{"compound": "triclinic K2Sb2STe3", "space_group": "P1", "method": "revM06", "calculated Eg [eV]": 3.03}
{"compound": "orthorhombic PtKRbTe2", "space_group": "Imm2", "system": "(100) face, 10.0 Å thin film", "method": "r2SCAN", "calculated Eg [eV]": 0.00}
{"compound": "tetragonal HgZnPd12Fe2", "space_group": "I4/mmm", "method": "PBEsol", "calculated Eg [eV]": 0.00}
{"compound": "Y2Ge3", "space_group": "Immm", "method": "r2SCAN+SOC", "calculated Eg [eV]": 0.00}
{"compound": "hexagonal PdBaO3", "space_group": "P63mc", "method": "PBEsol+DMFT", "calculated Eg [eV]": 2.33}
{"compound": "In6AlGa3P4As6", "space_group": "Pm", "method": "LDA", "calculated Eg [eV]": 0.00}
{"compound": "hexagonal AlB2N3", "space_group": "P63/mcm", "system": "isolated sheet, layer count 3", "method": "LDA", "calculated Eg [eV]": 3.20}
{"compound": "orthorhombic In3AsS2", "space_group": "Immm", "system": "(001) face, 11.9 Å thin film", "method": "TASK", "calculated Eg [eV]": 0.00}
{"compound": "Ru2Si", "system": "(010)-oriented film, approximately 8 Å thick", "method": "PBEsol", "calculated Eg [eV]": 0.00}
{"compound": "trigonal HfP2O6F2", "space_group": "P-3m1", "method": "HSE06+D3", "calculated Eg [eV]": 6.74}
{"compound": "CsYSnCl6", "space_group": "P312", "system": "(11-20) surface, 10.8 Å film", "method": "HSE12s", "calculated Eg [eV]": 4.67}
{"compound": "rhombohedral Au6SrGe", "space_group": "R-3m", "method": "PBEsol", "calculated Eg [eV]": 0.00}